According to r2SCAN molecular dynamics, the recoil ejection of Zn from the surface of clean wurtzite ZnO(10-10) surface (single recoil event of 14.72 eV, Zn knocked outward at 0° to the surface normal, starting 0.84 Å below the highest atom, 4 Zn-O bonds to the substrate, 1.34 nm² supercell at 0 K) has a mag. moment on the Zn (atomic spheres, 8.18 fs) of 0.00 μB, a mag. moment on the Zn (atomic spheres, 16.66 fs) of 0.00 μB, a mag. moment on the Zn (atomic spheres, 23.97 fs) of 0.00 μB, a mag. moment on the Zn (atomic spheres, 33.31 fs) of 0.00 μB, a mag. moment on the Zn (atomic spheres, 41.88 fs) of 0.00 μB and a mag. moment on the Zn (atomic spheres, 53.62 fs) of 0.30 μB.